Simulation summary

crystal; case; functional; remark; harmonic wavenumber of the O–H stretching mode [cm-1]; d_O-H [angstrom]; Bader charge of H [e]
interstitial hydrogen in amorphous indium tin zinc oxide (In:Sn:Zn = 3:1:2); hydrogen forming a hydroxyl on oxygen bound to Zn, Sn and In at 2.12, 2.17 and 2.38 Å, closest other O 2.17 Å from H, charge state +1; DFT-r2SCAN; "a learned potential made the glass; this method's wavenumbers just missed their lab check"; 3646; 0.972; 0.58
interstitial H in amorphous In-Ga-Mg oxide (In:Ga:Mg = 1:1:1); charge -1, as a hydroxyl whose O is bonded to Mg at 2.06 Å, In at 2.17 Å, In at 2.31 Å, with the next O 2.69 Å from H; DFT-r2SCAN; "a learned potential made the glass; this method's wavenumbers just missed their lab check"; 3344; 0.979; 0.48